Computed values

Compound, Case, Theory, Remark, d(O–Zn) [angstrom], O–C(ads) bond length [angstrom], H···A distance as acceptor A in O–H···A [angstrom]
"hydroxylated wurtzite ZnO(0001), with 5.6 bridging OH per nm²", "surface O atom (bonded to Zn, and to C of the adsorbate; accepting an H bond from O; 0.7 Å above the adsorbate-free surface's top heavy atom) beside reacted HCOOH (split into OH (on Zn) and CHO (on O and Zn)), coverage 0.92 per nm²", r2SCAN+rVV10, the slab has an unscreened polarization field; other products may be lower, 2.04, 1.27, 1.87